1. MoOCl4 adsorbate on non-crystalline SiO2 with an areal density of 4.1 OH groups per nm², molecular adsorption, coverage 0.69 nm⁻²: HSE06-D3//r2SCAN+rVV10 (remark: the same calculation in r2SCAN+rVV10 missed its lab check; one small patch, and a learned potential made the glass; the surface is metastable, as it has a lower form) adsorption energy (negative if bound) -0.97 eV
2. GaMe3 adsorbed on Si(100)-(2×1), with one F on each dimer atom, molecular adsorption, coverage 0.85 nm⁻²: ωB97M-V//r2SCAN+rVV10 (remark: not checked against measurements; at best metastable, as a reacted form is lower in r2SCAN+rVV10) adsorption energy (negative if bound) -0.52 eV
3. EtCOOH adsorbed on amorphous HfO2 with 6.7 OH per nm², molecular adsorption, coverage 0.84 nm⁻²: r2SCAN+rVV10 (remark: not checked against measurements; one small patch, and a learned potential made the glass) adsorption energy (negative if bound) -1.50 eV
4. aniline adsorbed on β-Si3N4(0001) with 6.0 OH and 6.0 NH per nm², molecular adsorption, coverage 0.67 nm⁻²: RPBE-D3//r2SCAN+rVV10 (remark: not checked against measurements; the surface is metastable, as it has a lower form) adsorption energy (negative if bound) -0.72 eV